| Compound | Symmetry | Method | Remark | Mixing energy relative to K3Pb2Cl8 and Na3Pb2Cl8 in the P-1 structure [meV/atom] |
|---|---|---|---|---|
| K2NaPb2Cl8 | P-1, No. 2 | PBEsol+D3 | doubtful: it includes the strain energy of another functional's geometry | 0.427 |